First-principles data

compound	space group	functional	result
Li2ZnF4	Cmmm, orthorhombic	DFT (r2SCAN)	high-frequency relative permittivity 2.09; lowest optic-mode frequency ω_opt,min -10 1/cm; highest phonon frequency at Γ with the non-analytical term correction 556 1/cm
LiBC (lithium borocarbide)	P6_3/mmc, hexagonal	r2SCAN+rVV10	net magnetization 0.00 μB per atom
Sn3Se2S4	C2/m, monoclinic	hybrid DFT (HSE06)	calculated band gap 1.64 eV
BaTi2SnO6	R3m, rhombohedral	r2SCAN with independent particles and HSE06's gap, at 589 nm	refractive-index anisotropy Δn at 589 nm (when below the direct energy gap) 0.210; refractive index at 589 nm (for photon energies below the direct gap) 2.51
demicheleite-(I) (bismuth thioiodide)	Pnma, orthorhombic	r2SCAN with spin-orbit coupling	VB-edge spin splitting Δv from r2SCAN 0.000 meV; Rashba parameter at the VBM (r2SCAN) 0.00 eV Å; spin splitting at the bottom of the conduction band with the r2SCAN meta-GGA 0.000 meV; CBM Rashba splitting parameter calculated with r²SCAN 0.00 eV Å; valence-band-edge valley splitting calculated with r²SCAN 0.000 meV
Lu3C4I2	C2/m	r2SCAN+rVV10	calculated band gap 0.00 eV
Ba3NbN3	P63/m	r2SCAN+rVV10	net magnetization 0.00 μB per atom
Na2LiAuTe2	Ibam, orthorhombic	r2SCAN+rVV10	net magnetization 0.00 μB per atom